DFT results

Calculations on NaLiS (P4/nmm) (temperature: 300) with Boltzmann equation in PET-MAD (on a structure that the potential relaxed and DFT didn't) yield a phonon mean free path at which the normalized cumulative κ_L reaches 0.5 (BTE with an MLFF, T = 300 K) of 8.1 nm. Calculations on Li3Cu2P2 (P63mc, hexagonal) with r²SCAN yield an average volume per atom of 14.5 Å³/atom. Calculations on TlCuZrS3 (Cmcm, orthorhombic) with a calculation of effective masses (r²SCAN on HSE06's structure, without spin-orbit coupling) yield an effective hole mass m_h* along the direction of smallest mass of 0.34 m_e, an energy separation between the highest and second-highest valence bands at the VBM k-point of 0.32 eV, a smallest vertical gap to the next band up among states near the conduction band edge of 0.05 eV, a smallest energy separation to the next band among states near the valence band maximum of 0.20 eV, an abs(E_c↑ − E_c↓) of 0.00 eV and a depth of the highest opposite-spin valence state below the valence band maximum of 0.00 eV. With r²SCAN+rVV10, we obtain for CsSnVO4 (P63mc, hexagonal) a density ρ of 3.94 g/cm³ and a cohesive energy of 5.17 eV per atom. With r²SCAN, we obtain for Sr4Bi3Te (Pm-3m, cubic) a magnetization M of 0.00 Bohr magnetons per atom. With GGA-PBEsol, we obtain for Hf2AuC (P63/mmc) a density ρ of 14.69 g/cm³ and a density of states at the Fermi level of 0.76 per eV per atom. Calculations on YTiNbO6 (P21/c, monoclinic) with r²SCAN yield a density ρ of 5.12 g/cm³, an energy above the convex hull of competing phases of 24 meV atom⁻¹ and a cohesive energy of 6.98 eV per atom. Calculations on BaCa2Bi2 (Pnma, orthorhombic) with r²SCAN+rVV10 yield an average volume per atom of 37.9 Å³/atom. Calculations on InCrO3 (R3c, rhombohedral) with r²SCAN+U yield a DOS effective mass of electrons m_de of 0.26 m_e, a smallest vertical gap to the next band up among states near the conduction band edge of 0.38 eV, a m*_e along the lightest axis of 0.39 m_e, an electron effective mass in the heaviest direction of 0.43 m_e, an energy of the next band above the CBM at the same k-point, relative to the CBM of 0.49 eV and a density of states effective mass of holes m_dh of 5.48 m_e. With GGA-PBEsol, we obtain for Nb2In7C (R-3m) (wavelength: 633, thickness: 10) a CIE b* of 0.00, a chroma in the L*a*b* color space of 0.00, a fraction of incident solar radiation absorbed by a flat surface of 19 %, a luminous transmittance in daylight (10 nm film) of 12 %, a bandwidth of hyperbolic dispersion of 0.00 eV and a reflectivity difference ΔR between polarisations at λ = 633 nm of 8 points. Calculations on HfOsAs (P-62m) with r²SCAN yield a density ρ of 15.11 g/cm³, an energy above the convex hull of competing phases of 147 meV atom⁻¹, a cohesive energy of 6.40 eV per atom and a density of states at the Fermi level of 0.62 per eV per atom. Calculations on BeTeCl2 (I-4m2) with r²SCAN+rVV10, for the best-conducting or the mean polarisation yield a lowest plasmon energy for the most conductive or the average polarisation of 3.54 eV. Calculations on AlGeO3 (P-31m, trigonal) with r²SCAN+rVV10 with independent particles and G0W0's gap yield an ε_∞ (IPA) of 2.99. With r²SCAN, we obtain for SrGe2O (R3m, rhombohedral) a magnetization M of 0.00 Bohr magnetons per atom. With a calculation of effective masses (r²SCAN on HSE06's structure, without spin-orbit coupling), we obtain for Ba2SeS (R-3m, rhombohedral) a ⟨m_h*⟩ of 0.99 m_e, a DOS effective mass of electrons m_de of 1.07 m_e, a m*_e along the lightest axis of 0.44 m_e, an electron effective mass in the heaviest direction of 0.44 m_e, an energy of the next band above the CBM at the same k-point, relative to the CBM of 3.21 eV and a density of states effective mass of holes m_dh of 2.00 m_e. Calculations on BaNb3O6 (P-62m, hexagonal) with r²SCAN+rVV10 yield a lowest principal plasma energy of 0.08 eV, a fraction of incident solar radiation absorbed by a flat surface of 78 %, a plasmonic quality factor −ε_1/ε_2 at 633 nm of 0.00, an optical reflectance for 633 nm light of 20 % and a luminous transmittance in daylight (10 nm film) of 84 %. Calculations on Mn3As2 (Pn-3m, cubic) with r²SCAN yield a hole effective mass in the heaviest direction of 1.34 m_e, an energy separation between the highest and second-highest valence bands at the VBM k-point of 0.39 eV, a smallest vertical gap to the next band up among states near the conduction band edge of 0.41 eV and a smallest energy separation to the next band among states near the valence band maximum of 0.00 eV. With r²SCAN, of the electrons alone, at long wavelengths, we obtain for Rb2WSe4 (Pnma, orthorhombic) a birefringence of 0.103 and an index of refraction (n) of 2.162. Calculations on Sc2MgRu (Fm-3m) with r²SCAN yield a calculated band-gap energy of 0.00 eV. With HSE06, we obtain for Cs2LiInF6 (Fm-3m, cubic) a calculated smallest direct gap of 7.74 eV. Calculations on BaThIr2N2 (P-4m2) with r²SCAN yield a lowest Drude plasma frequency in any crystal direction of 0.90 eV, a largest principal value of the plasma frequency tensor of 5.39 eV, a v_F (rms) of 7.19 10⁵ m/s, a resistivity scaling figure of merit ρ_0 × λ of 18.9 10⁻¹⁶ Ω m², a minimum ρλ over the transport axes of 12.9 10⁻¹⁶ Ω m² and a product of bulk resistivity and mean free path along the least favourable axis of 304.5 10⁻¹⁶ Ω m². Calculations on PbSn2Cl6 (P212121, orthorhombic) with r²SCAN+rVV10 yield a magnetization M of 0.00 Bohr magnetons per atom. With r²SCAN+rVV10, we obtain for potarite (PdHg) (P4/mmm) a density ρ of 14.85 g/cm³, a cohesive energy of 2.86 eV per atom and a density of states at the Fermi level of 0.242 per eV per atom. In the lab, it shows a density of 15.09 g/cm³ (potarite, calculated from cell, X-ray). Calculations on antiperovskite Mn3InN with r²SCAN yield a magnetization M of 0.70 Bohr magnetons per atom. Experiment gives it a saturation moment per atom of 0.618 μB (perovskite, ferromagnetic, per Mn atom). Calculations on Ag2WO4 (P31m, trigonal) with at 0 K, r²SCAN yield a largest linear electro-optic coefficient at constant strain of 78.05 pm/V, a clamped n³r along the optimal direction of 1281.0 pm/V and a maximum clamped n³r/ε (ε along the applied field) of 11.25 pm/V. With r²SCAN, we obtain for LiMnP2 (P63/mmc, hexagonal) (gap: G0W0, wavelength: 1064, thickness: 500) a calculated Kane energy parameter of the lowest vertical band-to-band transition of 0.43 eV. With GGA-PBE, we obtain for CaCrC2 (P63/mmc, hexagonal) a largest local moment of 0.85 Bohr magnetons, a magnetic polarization J of 0.00 T, an absolute DOS spin polarization at E_F of 0.0 % and an E(lowest non-FM order) − E(FM) of -34 meV per magnetic atom. Calculations on Rb2PtSe2 (Immm, orthorhombic) with r²SCAN+rVV10 yield a frequency of the lowest-lying optical mode of 52 cm⁻¹, a highest zone-centre vibrational frequency including the LO shift of 230 cm⁻¹ and a combined spectral width of the hyperbolic regions of 65 cm⁻¹. Calculations on KYNi3As3O (P4/mmm, tetragonal) with r²SCAN yield a density ρ of 5.59 g/cm³, an energy above the convex hull of competing phases of 19 meV atom⁻¹, a cohesive energy of 4.52 eV per atom and a density of states at the Fermi level of 0.47 per eV per atom. With r²SCAN+rVV10, we obtain for Na2BeI4 (Pnma) an E_form of -1.10 eV per atom. With a calculation of effective masses (r²SCAN on HSE06's structure, without spin-orbit coupling), we obtain for KSr2Ta3O10 (Amm2, orthorhombic) (remark: or more) an electron effective mass in the heaviest direction of 50 m_e and a hole effective mass in the heaviest direction of 50 m_e. With r²SCAN, we obtain for Sr(PF6)F (P4/nmm, tetragonal) a density ρ of 3.51 g/cm³ and a cohesive energy of 4.55 eV per atom.